DFT (PBE) gives matlockite (PbFCl) [P4/nmm] (-1.5% uniaxial strain along [001]) an E_strained − E_unstrained of 0.418 meV per atom and an axial stress under uniaxial loading (tensile positive) of -0.474 GPa.
optB88-vdW gives tetragonal barium titanium oxide [P4mm] (at 4 GPa) a calculated minimum direct band gap of 2.198 eV. In experiments on BaTiO3 (P4mm) at ambient pressure, the smallest direct gap is 3.05 eV (298 K, optical absorption).
LDA+SOC predicts that a sheet of PtS has a density of electronic states g(E) within roughly 0.2 eV on either side of the Fermi level of 0.532 states/eV per atom.
SCAN gives Mn2Pt2SnSb [R3m] a magnetic moment per atom of 1.34 μB/atom.
r2SCAN meta-GGA predicts that B2 NiAl [Pm-3m] has a bulk elastic modulus of 177 GPa. Measurements on it find a bulk modulus of 166 GPa.
DFT (PBE) predicts that ScTaO₄ (scandium orthotantalate) [Cmc2₁] has a heat of formation of -3.08 eV atom⁻¹.
GFN1-xTB (tight binding) predicts that ordered Ge₀.₅Si₀.₅C [P3m1] (+2.4% biaxial strain in the (11-20) plane) (remark: without LO-TO splitting) has a highest-frequency Γ mode without LO–TO splitting of 657 1/cm.
PET-OMAD-S (machine-learned potential) gives TiSiC₂ [R3m] (+1.6% uniaxial strain along [0001]) (remark: without LO-TO splitting) a highest-frequency Γ mode without LO–TO splitting of 729 1/cm.
DFT (PBE) gives CoPtPdMn [P4mm] a crystallographic density D_x of 12.37 g cm⁻³, a mean distance to the closest neighbouring atom of 2.549 Å, an a-axis lattice constant of 2.895 Å, a cell length c of 6.654 Å and an average distance from the Pd site to its 13 nearest neighbors of 2.805 Å.
DFT (PBEsol) predicts that C [Fd-3m] (+3% biaxial strain in the (001) plane) has a minimum optical phonon frequency ω_min at the Γ point (imaginary modes negative) of 1228 1/cm, an average ε_∞ of 5.966, a n_∞ (orientational average) of 2.443 and a refractive index difference n_e − n_o of -0.086. As measured, unstrained C (diamond, Fd-3m) has an electronic permittivity of 5.7 (from n squared) and a refractive index of 2.419 (visible). As measured, unstrained C (graphite, P63/mmc) has a size of the birefringence of 0.5 (single crystal).
DFT (PBE) predicts that cubic perovskite CsCaF3 [Pm-3m] (+3% biaxial strain in the (001) plane) has a calculated VBM–CBM gap of 6.59 eV.
rev-vdW-DF2 predicts that PtHfSe₄ [P-3m1] has a calculated VBM–CBM gap of 0.00 eV.